{"compound": "NiTeSe", "space_group": "#156", "system": "(11-20) surface, thickness t = 7.5 Å", "method": "WC", "E_vac − EF [eV]": 4.76}